Calculated properties

formula  symmetry  system  theory  remark  result
rhombohedral BaCo2AsPO8  R3  -3% biaxial strain in the (0001) plane  DFT (PBE)  -  magnetic moment 0.46 μB/atom
orthorhombic ordered Sn0.25Ge0.5Si0.25O2  Cmm2  -  r2SCAN+rVV10  -  formation energy -2.11 eV/atom
ZrHf2S6  -  sheet  HSE06@PBE  -  ionization potential 6.88 eV
hexagonal Be5Sc  P6/mmm  -  vdW-DF-cx  -  volume 10.4 Å³/atom
triclinic TiVP4O14  P1  +2% biaxial strain in the (001) plane  DFT (PBE)  -  lattice constant a 4.988 Å; lattice constant b 7.096 Å; lattice constant c 7.997 Å; density 2.712 g/cm³; mean distance to the nearest neighbour 1.579 Å; shortest distance from O to its first shell of neighbours 1.520 Å
trigonal Ga2AlNAs2  P3m1  -1.5% biaxial strain in the (0001) plane  PBEsol+D3(BJ)  -  density of states within about 0.2 eV of the Fermi level 0.106 states/eV per atom
tetragonal Cu2ZnHfS4  I-4  -  revTPSS  -  electron effective mass 0.56 m_e
monoclinic AlB4P5  Cm  -  GFN1-xTB (tight binding)  -  calculated smallest direct gap 1.503 eV
Fe5ZnO8  F-43m  +2.4% uniaxial strain along [110]  PET-OMat-S (machine-learned potential)  -  energy relative to the unstrained cell 3.201 meV/atom; uniaxial stress, positive in tension 3.717 GPa
orthorhombic NbMnB4  Pmmm  -  DFT (r2SCAN)  doubtful: it includes the strain energy of another functional's geometry  formation energy -0.48 eV/atom
rhombohedral Cd2SbBr  R-3m  -  DFT (r2SCAN)  -  density 6.271 g/cm³; mean distance to the nearest neighbour 2.982 Å; lattice constant a 4.346 Å; lattice constant c 20.71 Å; mean distance from the Cd site to its 6 nearest neighbours 3.052 Å
AgInB2C2  P-3m1  -  DFT (PBE)  -  density of states within about 0.2 eV of the Fermi level 0.185 states/eV per atom
orthorhombic ordered Ge0.5SiSn0.5C  Imm2  -  DFT (r2SCAN)  -  density of states within about 0.2 eV of the Fermi level 0.234 states/eV per atom
In2PSb  P-4m2  +1.2% shear strain between [100] and [001]  DFT (PBEsol)  -  mean distance to the nearest neighbour 2.640 Å; shortest distance from P to its first shell of neighbours 2.594 Å; longest distance from P to its first shell of neighbours 2.600 Å
cubic ordered Ba0.5Sr0.5Hf0.5Ti0.5O3  F-43m  -  DFT (LDA)  -  volume 12.8 Å³/atom
trigonal Hg3S2Se  P-3m1  -  DFT (PBEsol)  -  density 9.717 g/cm³; mean distance to the nearest neighbour 2.754 Å; lattice constant a 3.910 Å; lattice constant c 9.617 Å; mean distance from the Hg site to its 6 nearest neighbours 2.769 Å